Simulation summary

[a mean-field microkinetic model on RPBE//rev-vdW-DF2 (worse than guessing on published processes)] thermal ALD of NiAl on Al-terminated NiAl(100) from Ni(CH2CHCH2)Cp, then Al(CH3)2Cl, then H2, doses: 10 Pa for 2 s then 100 Pa for 10 s then 100 Pa for 10 s, with 5 s purges (remark: this model missed its lab check; growth from the precursor alone may be false; the precursor already loosens a ligand as it lands; the model has no sink for the precursor's carbon, so any that stays limits growth; saturation is unsure, as dense layers rebuild the surface; the cycles deposit an excess of the co-reactant's metal, off the film's composition, with solid C favoured; the co-reactant alone keeps depositing its own metal): net Al growth per cycle (400 °C) = 59 atoms/nm², net Ni growth per cycle (400 °C) = 1.8 atoms/nm²
[a mean-field microkinetic model on RPBE//rev-vdW-DF2 (worse than guessing on published processes)] thermal ALD of Ni2Al3 on Al-terminated Ni2Al3(10-11) from Ni(iPr-dad)2, then AlI3, then H2, doses: 10 Pa for 2 s then 100 Pa for 10 s then 100 Pa for 10 s, with 5 s purges, iPr-dad: 1,4-diisopropyl-1,4-diazabutadiene (remark: this model missed its lab check; the precursor already loosens a ligand as it lands; the model has no sink for the precursor's carbon, so any that stays limits growth; no growth of Ni2Al3; that may be false, as this functional puts deposition too far uphill; not yet steady): net Al growth per cycle (400 °C) = -0.0095 atoms/nm², net Ni growth per cycle (400 °C) = -0.0059 atoms/nm²